Simulation summary

With r2SCAN, we obtain for ZrTiPt6 [No. 123] a number of electrons in occupied 4d states per Zr atom of 2.9, an occupied Zr 4d band center relative to the Fermi level of -4.37 eV, a number of electrons in occupied 3d states per Ti atom of 2.7, an occupied Ti 3d band center relative to the Fermi level of -3.60 eV, a number of electrons in occupied 5d states per Pt atom of 9.0 and an occupied Pt 5d band center relative to the Fermi level of -4.21 eV. With r2SCAN, we obtain for CsLi7(P2O7)2 [No. 2] a number of electrons in occupied 5p states per Cs atom of 6.0, an occupied Cs 5p band center relative to the valence band maximum of -5.91 eV, a number of electrons in occupied 3p states per P atom of 1.1, an occupied P 3p band center relative to the valence band maximum of -4.77 eV, a number of electrons in occupied 2p states per O atom of 5.1 and an occupied O 2p band center relative to the valence band maximum of -2.44 eV. With r2SCAN+U, we obtain for Mn3Fe3Te2O16 [No. 1] a number of electrons in occupied 3d states per Mn atom of 4.8, an occupied Mn 3d band center relative to the valence band maximum of -4.22 eV, a number of electrons in occupied 3d states per Fe atom of 5.6, an occupied Fe 3d band center relative to the valence band maximum of -6.16 eV, a number of electrons in occupied 5s states per Te atom of 0.7 and an occupied Te 5s band center relative to the valence band maximum of -10.64 eV. With r2SCAN+U, we obtain for AlCrGeO6 [P42nm] a number of electrons in occupied 4p states per Ge atom of 0.9, an occupied Ge 4p band center relative to the Fermi level of -5.35 eV, a number of electrons in occupied 2p states per O atom of 4.9 and an occupied O 2p band center relative to the Fermi level of -3.38 eV. Calculations on NaNdTiO4 [No. 129] with r2SCAN yield a number of electrons in occupied 5d states per Nd atom of 1.2, an occupied Nd 5d band center relative to the valence band maximum of -2.11 eV, a number of electrons in occupied 3d states per Ti atom of 2.0, an occupied Ti 3d band center relative to the valence band maximum of -3.08 eV, a number of electrons in occupied 2p states per O atom of 4.9 and an occupied O 2p band center relative to the valence band maximum of -1.92 eV. With r2SCAN, we obtain for VMoAs2 [No. 26] a number of electrons in occupied 3d states per V atom of 3.9, an occupied V 3d band center relative to the Fermi level of -2.03 eV, a number of electrons in occupied 4d states per Mo atom of 5.4, an occupied Mo 4d band center relative to the Fermi level of -2.71 eV, a number of electrons in occupied 4s states per As atom of 1.6 and an occupied As 4s band center relative to the Fermi level of -11.80 eV. Calculations on SrSe3 [Aea2] with r2SCAN+rVV10 yield a number of electrons in occupied 4p states per Se atom of 4.5 and an occupied Se 4p band center relative to the valence band maximum of -3.37 eV. Calculations on CuMg2WO6 [P1] with r2SCAN+U yield a number of electrons in occupied 3d states per Cu atom of 9.2, an occupied Cu 3d band center relative to the valence band maximum of -3.34 eV, a number of electrons in occupied 5d states per W atom of 3.0, an occupied W 5d band center relative to the valence band maximum of -4.73 eV, a number of electrons in occupied 2p states per O atom of 5.1 and an occupied O 2p band center relative to the valence band maximum of -2.77 eV. With r2SCAN+U, we obtain for Cu3B2P2O9(HPO4)(OH)2 [Cc] a number of electrons in occupied 3p states per P atom of 1.1, an occupied P 3p band center relative to the valence band maximum of -5.95 eV, a number of electrons in occupied 2p states per O atom of 5.0 and an occupied O 2p band center relative to the valence band maximum of -3.69 eV. Calculations on CeHICl [P63mc] with r2SCAN+rVV10 yield a number of electrons in occupied 5d states per Ce atom of 1.8, a number of electrons in occupied 4f states per Ce atom of 1.2, an occupied Ce 4f band center relative to the valence band maximum of -0.26 eV, a number of electrons in occupied 1s states per H atom of 1.1, an occupied H 1s band center relative to the valence band maximum of -3.30 eV and a number of electrons in occupied 5p states per I atom of 5.2. Calculations on ZrIrZnAl [F-43m] with r2SCAN yield a number of electrons in occupied 4d states per Zr atom of 3.4, an occupied Zr 4d band center relative to the valence band maximum of -2.70 eV, a number of electrons in occupied 5d states per Ir atom of 8.1, an occupied Ir 5d band center relative to the valence band maximum of -3.06 eV, a number of electrons in occupied 3d states per Zn atom of 9.9 and an occupied Zn 3d band center relative to the valence band maximum of -7.88 eV. Calculations on CrPd6Au3 [No. 11] with r2SCAN yield a number of electrons in occupied 3d states per Cr atom of 4.8, an occupied Cr 3d band center relative to the Fermi level of -1.74 eV, a number of electrons in occupied 4d states per Pd atom of 9.4, an occupied Pd 4d band center relative to the Fermi level of -2.30 eV, a number of electrons in occupied 5d states per Au atom of 9.7 and an occupied Au 5d band center relative to the Fermi level of -4.01 eV. Calculations on La2O2(CN2) [P63/mmc] with r2SCAN yield a number of electrons in occupied 2p states per O atom of 4.7, an occupied O 2p band center relative to the valence band maximum of -1.67 eV, a number of electrons in occupied 2p states per N atom of 3.9 and an occupied N 2p band center relative to the valence band maximum of -2.59 eV. With r2SCAN, we obtain for MgVTeO6 [No. 163] a number of electrons in occupied 3d states per V atom of 2.9, an occupied V 3d band center relative to the valence band maximum of -3.65 eV, a number of electrons in occupied 5s states per Te atom of 0.7, an occupied Te 5s band center relative to the valence band maximum of -10.77 eV, a number of electrons in occupied 5p states per Te atom of 1.2 and an occupied Te 5p band center relative to the valence band maximum of -6.95 eV. Calculations on Sc3ZrCu2 [P4mm] with r2SCAN yield a number of electrons in occupied 3d states per Sc atom of 1.9, an occupied Sc 3d band center relative to the Fermi level of -1.25 eV, a number of electrons in occupied 4d states per Zr atom of 3.3, an occupied Zr 4d band center relative to the Fermi level of -1.28 eV, a number of electrons in occupied 3d states per Cu atom of 9.7 and an occupied Cu 3d band center relative to the Fermi level of -3.30 eV. Calculations on ScTiCu4Ga2 [No. 123] with r2SCAN yield a number of electrons in occupied 3d states per Sc atom of 2.1, an occupied Sc 3d band center relative to the Fermi level of -2.50 eV, a number of electrons in occupied 3d states per Ti atom of 3.1, an occupied Ti 3d band center relative to the Fermi level of -2.27 eV, a number of electrons in occupied 3d states per Cu atom of 9.7 and an occupied Cu 3d band center relative to the Fermi level of -3.75 eV. With r2SCAN, we obtain for ScCo2 [No. 194] a number of electrons in occupied 3d states per Sc atom of 2.0, an occupied Sc 3d band center relative to the Fermi level of -2.25 eV, a number of electrons in occupied 3d states per Co atom of 7.8 and an occupied Co 3d band center relative to the Fermi level of -2.65 eV. With r2SCAN+rVV10, we obtain for C18H18N4O6 [No. 1] a number of electrons in occupied 2p states per C atom of 2.7, an occupied C 2p band center relative to the valence band maximum of -5.05 eV, a number of electrons in occupied 1s states per H atom of 0.7, an occupied H 1s band center relative to the valence band maximum of -5.93 eV, a number of electrons in occupied 2p states per O atom of 4.5 and an occupied O 2p band center relative to the valence band maximum of -3.89 eV. With r2SCAN, we obtain for HfTaN [No. 12] a number of electrons in occupied 5d states per Hf atom of 2.8, an occupied Hf 5d band center relative to the Fermi level of -2.90 eV, a number of electrons in occupied 5d states per Ta atom of 3.6, an occupied Ta 5d band center relative to the Fermi level of -2.86 eV, a number of electrons in occupied 2p states per N atom of 4.1 and an occupied N 2p band center relative to the Fermi level of -6.24 eV. With r2SCAN, we obtain for Zr2W4Al3C3 [C2/c] a number of electrons in occupied 2p states per C atom of 3.2 and an occupied C 2p band center relative to the Fermi level of -5.40 eV. With r2SCAN, we obtain for Ta5Cr4Rh [P4/mmm] a number of electrons in occupied 5d states per Ta atom of 3.9, an occupied Ta 5d band center relative to the Fermi level of -2.43 eV, a number of electrons in occupied 3d states per Cr atom of 5.2, an occupied Cr 3d band center relative to the Fermi level of -1.57 eV, a number of electrons in occupied 4d states per Rh atom of 8.2 and an occupied Rh 4d band center relative to the Fermi level of -3.74 eV. With r2SCAN+rVV10, we obtain for CsLiCl2 [No. 129] a number of electrons in occupied 5p states per Cs atom of 6.0, an occupied Cs 5p band center relative to the valence band maximum of -5.94 eV, a number of electrons in occupied 3p states per Cl atom of 5.8 and an occupied Cl 3p band center relative to the valence band maximum of -0.93 eV. With r2SCAN, we obtain for La2ScHfP4 [P2/m] a number of electrons in occupied 5d states per La atom of 2.1, a number of electrons in occupied 4f states per La atom of 0.2, an occupied La 4f band center relative to the Fermi level of -2.13 eV, a number of electrons in occupied 3d states per Sc atom of 1.7, an occupied Sc 3d band center relative to the Fermi level of -2.66 eV and a number of electrons in occupied 5d states per Hf atom of 2.8. With r2SCAN, we obtain for Nb2Mn3Co [P63/mmc] a number of electrons in occupied 4d states per Nb atom of 4.4, an occupied Nb 4d band center relative to the Fermi level of -2.25 eV, a number of electrons in occupied 3d states per Mn atom of 5.7, an occupied Mn 3d band center relative to the Fermi level of -2.55 eV, a number of electrons in occupied 3d states per Co atom of 7.8 and an occupied Co 3d band center relative to the Fermi level of -2.46 eV. Calculations on Ba6Y2Ga4O15 [No. 13] with r2SCAN yield a number of electrons in occupied 4p states per Ga atom of 0.8, an occupied Ga 4p band center relative to the valence band maximum of -2.50 eV, a number of electrons in occupied 2p states per O atom of 5.1 and an occupied O 2p band center relative to the valence band maximum of -1.27 eV. With r2SCAN, we obtain for Yb3AuIn3Ge2 [P-62m] a number of electrons in occupied 5s states per In atom of 1.0, an occupied In 5s band center relative to the Fermi level of -6.23 eV, a number of electrons in occupied 5p states per In atom of 2.0, an occupied In 5p band center relative to the Fermi level of -3.58 eV, a number of electrons in occupied 4s states per Ge atom of 1.2 and an occupied Ge 4s band center relative to the Fermi level of -8.85 eV. With r2SCAN+U, we obtain for MgMnO(PO4) [Cc] a number of electrons in occupied 3d states per Mn atom of 4.9, an occupied Mn 3d band center relative to the valence band maximum of -3.45 eV, a number of electrons in occupied 3p states per P atom of 1.0, an occupied P 3p band center relative to the valence band maximum of -6.34 eV, a number of electrons in occupied 2p states per O atom of 5.1 and an occupied O 2p band center relative to the valence band maximum of -3.83 eV. With r2SCAN+rVV10, we obtain for C2H12N2O7P2 [P-1] a number of electrons in occupied 2p states per C atom of 2.9, an occupied C 2p band center relative to the valence band maximum of -4.37 eV, a number of electrons in occupied 1s states per H atom of 0.5, an occupied H 1s band center relative to the valence band maximum of -5.71 eV, a number of electrons in occupied 3p states per P atom of 1.1 and an occupied P 3p band center relative to the valence band maximum of -5.00 eV. With r2SCAN+rVV10, we obtain for Tl2SbF5 [No. 63] a number of electrons in occupied 6s states per Tl atom of 1.9, an occupied Tl 6s band center relative to the valence band maximum of -2.41 eV, a number of electrons in occupied 6p states per Tl atom of 0.5, an occupied Tl 6p band center relative to the valence band maximum of -3.75 eV, a number of electrons in occupied 5s states per Sb atom of 1.5 and an occupied Sb 5s band center relative to the valence band maximum of -5.59 eV. Calculations on RaYAuSe3 [Cmcm] with r2SCAN+rVV10 yield a number of electrons in occupied 4d states per Y atom of 1.9, a number of electrons in occupied 5d states per Au atom of 9.7, an occupied Au 5d band center relative to the valence band maximum of -3.84 eV, a number of electrons in occupied 4p states per Se atom of 4.9 and an occupied Se 4p band center relative to the valence band maximum of -2.62 eV. Calculations on BaAuIn2Sn [Imm2] with r2SCAN yield a number of electrons in occupied 5p states per Ba atom of 6.0, an occupied Ba 5p band center relative to the Fermi level of -13.95 eV, a number of electrons in occupied 5d states per Au atom of 9.6, an occupied Au 5d band center relative to the Fermi level of -4.88 eV, a number of electrons in occupied 5s states per In atom of 1.3 and an occupied In 5s band center relative to the Fermi level of -5.34 eV. Calculations on TaS2 [No. 166] with r2SCAN+rVV10 yield a number of electrons in occupied 5d states per Ta atom of 3.8, a number of electrons in occupied 3p states per S atom of 4.4 and an occupied S 3p band center relative to the Fermi level of -4.13 eV.